Simulation summary

CdSnO3 (space group P21/m), Bi substituting for Sn, 1 in 6
functional: DFT-HSE06
calculated gap between filled and empty levels: 0.249 eV
net spin moment of the cell: 1 μB
largest spin moment on one atom: 0.170 μB

rhombohedral AgNi$_2$AsO$_6$ (space group R3, No. 146), Pb substituting for Ag ($\mathrm{Pb_{Ag}}$), 1 in 4
functional: SOGGA
calculated gap between filled and empty levels: 0.000 eV

hexagonal calcium monophosphide (CaP) (space group P$\bar{6}$2m, No. 189), Pb substituting for P ($\mathrm{Pb_{P}}$) (site 1 of 2), 1 in 18
functional: DFT-HSE06
remark: doubtful: the run may have ended in a false, metastable or unconverged electronic or spin state
calculated gap between filled and empty levels: 0.000 eV
net spin moment of the cell: 0.500 μB
largest spin moment on one atom: 0.079 μB

rhombohedral InAl$_3$P$_3$Sb (space group R3m, No. 160), Zn substituting for Al ($\mathrm{Zn_{Al}}$) (next to 4 P), 1 in 12
functional: DD-RSH-CAM
calculated gap between filled and empty levels: 0.000 eV

rhombohedral calcium scandium nickel oxide CaSc$_4$NiO$_8$ (space group R3m, No. 160), neutral Ni vacancy defect ($\mathrm{Vac_{Ni}}$), 56-atom cell
functional: HSE12s
calculated gap between filled and empty levels: 2.312 eV
net spin moment of the cell: 4 μB
largest spin moment on one atom: 1.768 μB

monoclinic lanthanum yttrium lutetium oxide La$_2$YLuO$_6$ (space group P2$_1$/c, No. 14), Hf substituting for Lu ($\mathrm{Hf_{Lu}}$), 1 in 4
functional: DFT-HSE06
calculated gap between filled and empty levels: 0.000 eV

tetragonal scandium rhodium aluminum boride Sc$_2$Rh$_5$AlB$_2$ (space group P4/mbm, No. 127)
functional: SCAN+rVV10
calculated gap between filled and empty levels: 0.000 eV

tetragonal sodium lithium barium hydride NaLiBa$_2$H$_6$ (space group P4/mmm, No. 123), Mg substituting for Na ($\mathrm{Mg_{Na}}$), 1 in 4
functional: DD-RSH-CAM
calculated gap between filled and empty levels: 0.000 eV

In3GaP2As2 (space group P-4m2), neutral Ga-on-As antisite (site 3 of 3), 32-atom cell
functional: DFT-HSE06
remark: doubtful: a hybrid seldom loses a moment, so this one has probably kept a false state from its start
calculated gap between filled and empty levels: 0.000 eV
net spin moment of the cell: 0.000 μB
largest spin moment on one atom: 0.000 μB

C40 CrSi2 (space group P6222), Mo substituting for Si, 1 in 18
functional: DFT-HSE06
calculated gap between filled and empty levels: 0.000 eV

orthorhombic yttrium scandium aluminum nitride YSc$_2$AlN$_4$ (space group Cmmm, No. 65), Si substituting for N ($\mathrm{Si_{N}}$) (next to 1 Al, 4 Sc and 1 Y), 1 in 16
functional: DFT-r2SCAN
calculated gap between filled and empty levels: 0.000 eV

GeSi3 (space group Pmm2)
functional: GFN1-xTB (tight binding)
calculated gap between filled and empty levels: 0.129 eV

zinc-blende mercury selenide (space group F$\bar{4}$3m, No. 216), Ir substituting for Hg ($\mathrm{Ir_{Hg}}$), 1 in 16
functional: DFT-HSE06
remark: doubtful: the moment doesn't fit the electron count, so bands are partly filled on this k-mesh
calculated gap between filled and empty levels: 0.000 eV
net spin moment of the cell: 2.75 μB
largest spin moment on one atom: 1.536 μB

monoclinic HgC$_4$N$_2$H$_4$Br$_2$ (space group C2/m, No. 12), neutral N vacancy defect ($\mathrm{Vac_{N}}$), 26-atom cell
functional: M05-2X
calculated gap between filled and empty levels: 4.702 eV
net spin moment of the cell: 1 μB
largest spin moment on one atom: 0.255 μB

rhombohedral indium gallium aluminum arsenide In$_2$GaAlAs$_4$ (space group R3m, No. 160)
functional: PBEsol+D3
calculated gap between filled and empty levels: 0.043 eV

In4NAs3 (space group P21), neutral In vacancy (site 4 of 4), 32-atom cell
functional: DFT-PBEsol
calculated gap between filled and empty levels: 0.000 eV

TiSi2-type RuAl$_2$
functional: DFT (LDA)
calculated gap between filled and empty levels: 0.066 eV

beta-gallium(II) sulfide, C substituting for Ga ($\mathrm{C_{Ga}}$), 6.25% C
functional: rVV10
calculated gap between filled and empty levels: 0.000 eV

tetragonal ordered Mg$_{0.25}$Hg$_{0.75}$Te (space group I$\bar{4}$2m, No. 121), Sb substituting for Te ($\mathrm{Sb_{Te}}$), 1 in 16
functional: DFT-PBEsol
calculated gap between filled and empty levels: 0.000 eV

Tl2PdCl3Br (space group Amm2)
functional: r2SCANh
calculated gap between filled and empty levels: 1.788 eV

monoclinic indium gallium phosphide In$_5$GaP$_6$ (space group P2, No. 3), O substituting for P ($\mathrm{O_{P}}$) (next to 1 Ga and 3 In), 1 in 12
functional: HLE17
calculated gap between filled and empty levels: 0.000 eV

triclinic manganese iodide MnI$_4$ (space group P$\bar{1}$, No. 2)
functional: rVV10
remark: doubtful: the moment doesn't fit the electron count, so bands are partly filled on this k-mesh
calculated gap between filled and empty levels: 0.000 eV

In4AlSb5 (space group I-4), Cd substituting for Al, 1 in 4
functional: optB88-vdW
calculated gap between filled and empty levels: 0.000 eV

YWN2 (space group Pnma), O substituting for N (next to 3 W and 3 Y), 1 in 16
functional: DFT-PBEsol
calculated gap between filled and empty levels: 0.000 eV

BaSr2O (space group Fd-3m), neutral O interstitial, 32-atom cell
functional: DFT (LDA)
calculated gap between filled and empty levels: 0.000 eV

monoclinic Sb$_2$AsS$_2$ (space group C2/m, No. 12)
functional: DFT (LDA)
calculated gap between filled and empty levels: 0.035 eV

Cd3Zn4O7 (space group R3m), neutral Cd vacancy (site 2 of 3), 42-atom cell
functional: DFT-PBEsol
remark: doubtful: the moment doesn't fit the electron count, so bands are partly filled on this k-mesh
calculated gap between filled and empty levels: 0.000 eV

BaAgAsTe3 (space group P21/m)
functional: optB88-vdW
calculated gap between filled and empty levels: 0.000 eV

fergusonite yttrium tantalate (space group C2/c, No. 15), Au substituting for Ta ($\mathrm{Au_{Ta}}$), 1 in 4
functional: DFT-HSE06
calculated gap between filled and empty levels: 2.964 eV

monoclinic Sn$_4$S$_3$Se$_4$Te (space group Pm, No. 6), neutral Sn-on-S antisite ($\mathrm{Sn_{S}}$) (site 3 of 3), 24-atom cell
functional: r2SCAN+D3(BJ)
calculated gap between filled and empty levels: 0.000 eV

monoclinic H$_4$CoO$_2$Br$_2$ (space group C2/m, No. 12), neutral interstitial Cu ($\mathrm{Cu_{i}}$), 27-atom cell
functional: DFT-HSE06
calculated gap between filled and empty levels: 1.176 eV
net spin moment of the cell: 8 μB
largest spin moment on one atom: 2.626 μB

HfSSe (space group P1), Sb substituting for Se (site 1 of 5), 1 in 10
functional: TM
calculated gap between filled and empty levels: 0.000 eV